Calculated properties

PBEsol gives Ga₂AlP₃ (P3m1, no. 156) (remark: without LO-TO splitting) a maximum zone-center phonon frequency (no LO-TO splitting) of 439 cm⁻¹.

PET-OMat-S (machine-learned potential) predicts that LiAlTe2 (I-42d) has a shear modulus (VRH average) of 13.37 GPa, a modulus of elasticity (Hill average) of 34.59 GPa, a c11 of 39.52 GPa, a c12 of 19.31 GPa, a c13 of 23.96 GPa and a c33 of 38.80 GPa.